TlPd5Se in P4/mmm, r2SCAN structure
functional: PBEsol + Boltzmann transport with a constant mean free path
remark: the same calculation in r2SCAN missed its lab check
Hall carrier concentration nH at 295 K (from the magnitude of the mean RH): 2.24 ×10²² cm⁻³
Hall mobility per nm of mean free path at 295 K: 1.48 cm²/Vs

deposition of Ru(s) from RuCl4(g) and 2/3 B2H6(g), releasing 4/3 BCl3(g) and 2 H2(g)
functional: ωB97M(2) with measured sublimation enthalpies
remark: the same calculation in ωB97M-V missed its lab check
ΔrH(298 K): -4.51 eV

wurtzite ZnO, (N_O–N_O) defect complex, charge -1, spin 1/2, about Cs symmetry, nucleus: N with 4 Zn at 1.93 to 1.96 Å, part of the defect and with the most spin, mean of 2 alike
functional: HSE06
isotropic ¹⁴N hfcc: 19.3 MHz
axial part b of the ¹⁴N hyperfine interaction (A∥ = a_iso + 2b): 19.4 MHz
¹⁴N nuclear quadrupole coupling constant: 3.20 MHz
η_EFG: 0.05
∫(ρ↑ − ρ↓) dV over the atom's Voronoi cell: 0.398 electrons
Ns↑ − Ns↓ in the atom's PAW sphere: 0.012 electrons

Si(111) covered with hydrogen except at the reacting site, gain peak (mostly the Si-H stretch of SiH bonded to three Si) in the infrared difference spectrum (after less before, reacting groups only, field normal to the surface, 20 cm-1 line width) of the step PH3(g) → PH2* + H* (at two neighbouring top atoms (bare Si and bare Si)), 1.2 nm² cell
functional: r2SCAN+rVV10
remark: the product may have lower forms
harmonic frequency ω: 2150 cm-1

AlZr3 in Pm-3m, O_i
functional: r2SCAN
ΔV_rel, 216-site supercell: 6.2 Å^3
separation between the defect atom and its nearest Zr neighbour: 2.25 Å
QTAIM charge of the O defect atom: -1.55 e

hydroxylated (0001) surface of α-Al2O3 with a bridging OH density of 15.3 nm⁻², Ru atom (in C8H8O2Ru; bonded to 6 C, and to O of the surface) of the adsorbed product of the step Ru(chd)(CO)3 → Ru(chd)(CO)2* + CO (chd = 1,3-cyclohexadiene), coverage 0.73 per nm²
functional: PBEsol ΔSCF on r2SCAN+rVV10 geometries
remark: its lab check passed, but had no case like this; its calibration, in a metal, may not carry over; the product may have lower forms; less sure for a transition metal in a compound
Ru 3d5/2 XPS peak position on a binding-energy scale zeroed at the adsorbate-free surface's vacuum level and calibrated with one measured line: 285.33 eV

a free-standing (001) film of 6 cation layers cut from monoclinic (P21/c) ZrO2, with 2 HF taken up on each face per 27 Å² cell
functional: r2SCAN+rVV10
remark: not checked against measurements
average bond distance of surface fluorine coordinated by 1 cation: 1.98 Å
mean QTAIM charge of surface fluorine bonded to 1 cation: -0.74 e
mean surface M–(μ_2-F) bond distance: 2.10 Å
⟨q_Bader⟩ of surface F_2c: -0.79 e
mean surface M–(μ_3-O) bond distance: 2.11 Å
⟨q_Bader⟩ of surface O_3c: -1.31 e

a-SiO2 (4.1 OH/nm²), reaction PhPO3H2 → C6H6O3P* + H* (by O-H scission, opening one of the surface's Si-O bonds; PhPO3H2 = phenylphosphonic acid), 1.45 nm² cell, gas at 10 Pa
functional: transition-state theory on HSE06-D3(BJ)//r2SCAN+rVV10
remark: r2SCAN+rVV10 missed its lab check on sticking probabilities; one patch of a glass that a learned potential made; the product can fall back, so it assumes a further step that takes 1 s; the slab has a lower form; with estimated vibrations
lg(r_net / s⁻¹) per site, competing pathways excluded, T = 150 °C: -6.0
lg(r_net / s⁻¹) per site, competing pathways excluded, T = 250 °C: -5.0
lg(r_net / s⁻¹) per site, competing pathways excluded, T = 350 °C: -5.7
lg(r_net / s⁻¹) per site, competing pathways excluded, T = 450 °C: -7.1

F-43m SiGe containing 8.7×10²⁰ cm⁻³ of C_Si defects (3.7% of Si sites), ordered alloy, periodic array of neutral dopants, at the undoped r2SCAN lattice, no spin-orbit coupling
functional: r2SCAN
remark: not checked against measurements
conduction valley offset ΔEL from the band edge (undoped host): 0.421 eV

an isolated pair of neutral Mn and Pb atoms, lowest electronic state found, classical scattering by the repulsive part of the potential, by centre-of-mass energy
functional: scalar-relativistic ωB97M-V
remark: not checked against measurements
cross section for momentum transfer at an energy of 100 eV: 4.92 Å²
cross section for momentum transfer at an energy of 300 eV: 3.04 Å²
cross section for momentum transfer at an energy of 1000 eV: 1.66 Å²
cross section for momentum transfer at an energy of 3000 eV: 0.907 Å²

splitting of CCHCO* into co-products CHC* and CO* on the (110) face of molybdenum
functional: harmonic transition-state theory on r2SCAN+rVV10//rev-vdW-DF2
remark: the same calculation in rev-vdW-DF2 missed its lab check on barriers
log10 kf(200 °C) in s⁻¹: 5.9
log10 kf(300 °C) in s⁻¹: 7.3
log10 kf(400 °C) in s⁻¹: 8.2
log10 of the reverse rate constant in s⁻¹ at 300 °C, per site at unit coverages: -0.3

body-centered cubic Rb, r2SCAN structure
functional: r2SCAN + spin-orbit coupling
⟨vF⟩: 7.88 ×10⁵ m/s

one added water molecule (whole or as two hydroxyls) in amorphous In-Ga-Zn oxide (In:Ga:Zn = 5:1:6), at a site beside a void where it rests at charge 0 as two hydroxyls, with O bonded to In at 2.16 Å, In at 2.23 Å, Zn at 2.42 Å, and O bonded to In at 2.17 Å, Zn at 2.19 Å, In at 2.25 Å, Fermi level at the conduction band minimum, against water vapour
functional: HSE06
remark: a learned potential made the glass; not checked against measurements, and a related check on crystals missed; without dispersion; one site in one model
energy of formation for charge state 0: -0.75 eV

beta-Si3N4, (Hf_Si–C_Si) defect complex, charge 0, C1 but nearly Cs symmetry, local vibrational mode: the highest of 2, mainly a stretch of N-C
functional: PBEsol at r2SCAN's lattice
harmonic frequency ω: 1328 cm-1

excess Cu atom in non-crystalline Na2Si2O5, charge -1, Fermi level at mid-gap, mean over cells' lowest sites
functional: r2SCAN+rVV10 on r2SCAN geometries
remark: not checked against measurements; a learned potential made the glass
insertion energy relative to bulk Cu: 3.53 eV
insertion energy relative to an isolated Cu atom: -0.60 eV

O2 interstitial in amorphous Ga-Zn oxide with a cation ratio of Ga:Zn = 5:1, at a site beside a void where it rests at charge 0 as a triplet O2 molecule, with O bonded to Zn at 2.46 Å, and O bonded to no metal
functional: r2SCAN
remark: a learned potential made the glass; not checked against measurements, and a related check on crystals missed; one site in one model
transition level (0/2−) below Ec: 0.83 eV
acceptor level (0/−) below Ec: 0.91 eV
double acceptor level (−/2−) below Ec: 0.76 eV

gas-phase reaction [SiMe2]2 → 2 SiMe2
functional: a collision-limit estimate on r2SCAN-D4//PBE0-D3(BJ)
remark: not checked against measurements
log10 of an upper bound on the high-pressure rate constant in s⁻¹ at 200 °C: -9.0
log10 of an upper bound on the high-pressure rate constant in s⁻¹ at 300 °C: -4.1
log10 of an upper bound on the high-pressure rate constant in s⁻¹ at 400 °C: -0.6

AlN (0001) face with adsorbed fluorine (F/top-layer Al atomic ratio = 0.75), surface F atom (bonded to Al; level with the adsorbate-free surface's top heavy atom; one of 5 alike) beside reacted AlCl3 (split into AlCl2 (on Al and F) and Cl (on Al)), coverage 1.00 per nm²
functional: PBEsol ΔSCF on r2SCAN+rVV10 geometries
remark: its lab check passed, but had no case like this; the slab has an unscreened polarization field; the slab's own field lowers the top's lines by roughly 0.55 eV against the substrate's; other products may be lower
F 1s XPS peak position on a binding-energy scale zeroed at the adsorbate-free surface's vacuum level and calibrated with one measured line: 690.05 eV

amorphous InGaZnO4 of low density (5.53 g/cm³), O atom (of a hydroxyl; neighbours In at 2.09 Å (which has 5 O), In at 2.14 Å (6 O), In at 2.52 Å (7 O); H at 0.996 Å; 1.0 Å from the defect) at interstitial H (charge +1; as a hydroxyl; nearest metals Zn at 2.5 Å, In at 2.6 Å, In at 2.6 Å, In at 2.7 Å and Ga at 2.9 Å), 1 eV broadening, energy scale calibrated to ZnO's measured peak
functional: r2SCAN with half a core hole
remark: not checked against measurements; a learned potential made the glass
O K-edge absorption cross section at the 1st of 2 peaks: 0.69 Mb
σ_peak (O K-edge, 2nd of 2 peaks): 1.53 Mb

the gas-phase dissociation VOBr → VO + Br
functional: CCSD(T)//ωB97X-D3(BJ)
remark: not checked against measurements; some of this molecule's thresholds have a large triples correction
bond dissociation energy at 0 K: 3.84 eV

pair of neutral Fe and Te atoms in vacuum, lowest electronic state found, spin-unrestricted
functional: scalar-relativistic Hartree-Fock
remark: unlike r2SCAN's
Nα − Nβ at R = 1 Å: 0.00
Nα − Nβ at R = 1.2 Å: 4
Nα − Nβ at R = 1.5 Å: 4

hydroxylated monoclinic HfO2 (-111) facet with 2.3 terminal OH and 2.3 μ-OH groups per nm², C atom (in C8H11O2Si; bonded to 2 C and Si) of the adsorbed product of the step O-H* + SiPh(OMe)3 → O-SiPh(OMe)2* + MeOH, coverage 0.76 per nm²
functional: PBEsol ΔSCF on r2SCAN+rVV10 geometries
remark: not checked against measurements; the product may have lower forms
core-level C 1s binding-energy shift (relative to C bonded to 2 C and Si in gaseous SiPh(OMe)3): -0.92 eV

gas-phase elimination of atomic fluorine from SrF2⁺ yielding SrF⁺
functional: ωB97M-V//ωB97X-D3(BJ)
remark: not checked against measurements
0 K dissociation energy: 0.86 eV

HfF4(100) with an extra HfF4 formula unit, reaction Hf* + 4 F* + 4 HCl(g) → HfCl4(g) + 4 HF(g) at the added Hf atom (originally bonded to 6 F), 1.52 nm² cell
functional: rev-vdW-DF2//r2SCAN+rVV10
remark: r2SCAN+rVV10 missed its lab check on which materials etch
ΔE_rxn per atom removed (overall reaction): 2.22 eV